orthorhombic CrNiP (space group Pnma), (001) slab, film thickness 6.7 Å; DFT (PBEsol) (remark: not the ground state); work function Φ 4.43 eV
tetragonal Ta2W3 (space group P4/mmm), (101) slab, film thickness 12.5 Å; r2SCAN meta-GGA; work function Φ 3.75 eV
cubic Hf2Ru6C (space group Fm-3m), (111) slab, film thickness 13.7 Å; DFT (PBEsol); work function Φ 4.86 eV
ZrAuIn, (10-10) film, about 12 Å thick (on the ordered crystal's own axes), with Pd for the outermost Au; HSE06 hybrid DFT; work function Φ 3.74 eV
hexagonal Nb4B2SnGe (space group P-6m2), (11-20) slab, film thickness 6.5 Å; DFT (PBEsol); work function Φ 4.07 eV
HfTaVC2 (space group R3m), (11-20) surface, 4.7 Å film; r2SCAN meta-GGA; work function Φ 3.33 eV
trigonal Ni2In3 (space group P-3m1), (11-20) slab, film thickness 8.7 Å; AM05; work function Φ 4.13 eV
Ca2PdCuAl4 (space group Amm2), (010) surface, 10.4 Å film; DFT (PBEsol); work function Φ 3.79 eV